[harmonic transition-state theory on r2SCAN+rVV10//rev-vdW-DF2] Cp2MoH2_ads → CpMoH2_ads + Cp_ads on Mo(110) precovered with 11.4 nm⁻² of O, simulation cell of 1.75 nm² in the surface plane (remark: the same calculation in rev-vdW-DF2 missed its lab check on clean surfaces' barriers; an adsorbate's ring lies on the surface, and has nearly left its metal; the layer has a lower arrangement that the search missed; the barrier may be far too high, as the path may not begin at the reactant's lowest pose; the saddle has no imaginary mode on a rigid slab; the layer rearranges into a higher form than its reference, and a lower one may exist; may be too fast, as any rise to the separated fragments isn't counted): log10 of the forward rate constant in s⁻¹ (200 °C) = 3.5, log10 of the forward rate constant in s⁻¹ (300 °C) = 5.0, log10 of the forward rate constant in s⁻¹ (400 °C) = 6.1
[rev-vdW-DF2] Ge(111) surface whose outermost atoms are each bonded to one terminal H, ordered monolayer of the alkene C12H7F17 (Ge-H* + R-CH=CH2 → Ge-CH2CH2R*, R = 1H,1H,2H,2H-perfluorodecyl), packing density 2.89 molecules/nm², 2 per supercell (remark: this kind of calculation missed its lab check): monolayer thickness (from the uncoated surface's top atom to the molecules', not counting H) = 13.1 Å
[r2SCAN+rVV10] hydroxylated α-cristobalite SiO2(101) (single silanols, 4.9 OH/nm²), surface O atom (bonded to H and Si, and to Y of the adsorbate; donating an H bond to O; 0.1 Å above the adsorbate-free surface's top heavy atom) beside intact adsorbed Y(EtCp)3, 0.61 nm⁻² coverage: bond length O-H = 0.97 Å, bond length O-Si = 1.65 Å, bond length O-Y (to the adsorbate) = 2.49 Å, hydrogen-bond length from H to its acceptor (donated to O) = 2.24 Å
[rev-vdW-DF2] Ni adatom on freestanding 1L β-arsenene: most stable charge with Fermi level in mid gap = 0.00 e
[ωB97M-V/SMD//B3LYP-D4 with no outer waters] [Mo(C2H4NO2)(OH)3(H2O)](aq), distorted octahedral, triplet, ligand bound by 1 amine N and 1 carboxyl O; ligand, in any protonation state: glycinate: HOMO energy = -8.105 eV, LUMO energy (may be a diffuse state) = 0.268 eV, continuum solvation energy = -197.8 kJ/mol, dipole moment = 14.23 D
[TASK on r2SCAN+rVV10 geometries] TiN/o-Hf0.5Zr0.5O2/TiN stack in short circuit ((001)-oriented Pca2_1 film, Ti-terminated (111) electrodes), 8 cation planes thick, ordered alloy, rock-salt TiN strained to fit the film, abrupt single-domain model, polarization counted from cubic fluorite, with 1/6 O added for each outermost cation at its top interface, at the top electrode (remark: the same calculation in r2SCAN+rVV10 missed its lab check; sensitive to spin; includes any change in the interface's bonding): change in the electron barrier on polarization switching (pointing away from the electrode minus toward it) = 0.19 eV
[DFT-r2SCAN] Zn-site-doped ZnO (P63mc, [Re]/([Re]+[Zn]) = 2.78%, N_Re = 1.2×10²¹ cm⁻³), periodic array of neutral dopants, at the undoped r2SCAN lattice, third-lowest competing form, site symmetry 3m (remark: not checked against measurements): energy relative to the preferred form with site symmetry 1 = 0.33 eV, mean nearest-neighbor distance of Re = 2.120 Å, shortest nearest-neighbor distance of Re = 2.001 Å, longest nearest-neighbor distance of Re = 2.160 Å, displacement of Re from the lattice site = 0.34 Å, magnetic moment per dopant = 4.74 μB
[LAK on r2SCAN geometries] amorphous In-Ga-Zn-O (In:Ga:Zn = 1:1:4), In atom (bonded to 4 O and 1 H; to 4 O without the defect; 2.10 Å from the defect) at an O vacancy holding two H (charge 0; as two H on metals; the missing O was bonded to 1 In, 1 Ga and 2 Zn; nearest metals Ga at 1.8 Å, Zn at 2.1 Å, In at 2.4 Å, Zn at 2.6 Å and Ga at 3.3 Å) (remark: such values missed their lab check, which had only other elements; a learned potential made the glass): quadrupole coupling C_Q of ¹¹⁵In = -137 MHz